{"formula": "ordered Ga0.5Al0.5P", "sg": "P-4m2", "xc": "r²SCAN", "elastic shear modulus [GPa]": 54.4, "Young's modulus [GPa]": 136, "negative ratio of transverse to axial strain": 0.25, "ρ [g cm⁻³]": 3.23, "bulk modulus under hydrostatic loading [GPa]": 89.0, "elastic anisotropy (universal index)": 0.46}
{"formula": "SnRb2Br5Cl", "sg": "I4mm", "xc": "r²SCAN+rVV10", "closest Sn–Cl contact distance [Å]": 2.46, "closest Sn–Br contact distance [Å]": 2.61, "closest Rb–Br contact distance [Å]": 3.71}
{"formula": "PtRuNiV", "sg": "Pmmm", "xc": "r²SCAN", "Drude plasma energy ħΩ_p [eV]": 4.75, "root-mean-square Fermi velocity [×10⁵ m/s]": 4.36, "ρλ [×10⁻¹⁶ Ω m²]": 10.4, "ħω_p,min [eV]": 4.56, "ħω_p (max) [eV]": 5.01, "ρλ along the most favorable axis [×10⁻¹⁶ Ω m²]": 9.97}
{"formula": "RbCs2O", "sg": "C2/m", "xc": "r²SCAN+rVV10", "V/N [Å³ per atom]": 50}
{"formula": "ZnPd2Ti3", "sg": "P4mm", "xc": "r²SCAN", "⟨ε2^inter⟩ (800–2500 nm)": 41}
{"formula": "Fe12Nd2P7", "sg": "P-6", "xc": "r²SCAN", "ρ × λ (worst axis) [×10⁻¹⁶ Ω m²]": 70.4}
{"formula": "InZn2AuLa", "sg": "I-4m2", "xc": "r²SCAN", "⟨q_Bader⟩(La) [e]": 1.56, "⟨q_Bader⟩(Au) [e]": -1.08, "⟨q_Bader⟩(Zn) [e]": -0.22, "⟨q_Bader⟩(In) [e]": -0.03}
{"formula": "AgK2H3", "sg": "Cmce", "xc": "r²SCAN", "average Bader volume of K [Å3]": 22.8, "average Bader volume of Ag [Å3]": 25.9, "average Bader volume of H [Å3]": 13.3}
{"formula": "ScHf3Mn8", "sg": "Cm", "xc": "r²SCAN", "scandium electric field gradient (Vzz) [×10²¹ V/m²]": -1.42, "EFG asymmetry parameter η at the Sc site": 0.07, "absolute value of eQV_zz/h at the scandium nucleus [MHz]": 7.56, "highest-frequency Sc NQR line [MHz]": 1.62}
{"formula": "C4H13NO6P2Zn", "sg": "P-1", "xc": "r²SCAN+rVV10", "bulk modulus divided by modulus of rigidity": 2.35, "longitudinal sound velocity [km s⁻¹]": 4.30, "transverse sound velocity [km s⁻¹]": 2.24, "average elastic wave velocity vm [km s⁻¹]": 2.50, "T_Debye [K]": 359, "minimum lattice thermal conductivity [W m⁻¹ K⁻¹]": 1.1}
{"formula": "La3SnO", "sg": "C2/m", "xc": "r²SCAN+rVV10", "calculated band gap with SOC [eV]": 0.00}
{"formula": "Nb2Mg3O8", "sg": "C2/m", "xc": "r²SCAN", "effective hole mass along a direction tilted 29° from the normal to the b–c plane [m_e]": 1.7, "mh* along b [m_e]": 4.7, "effective mass of holes at 29° to the c-axis [m_e]": 8.0}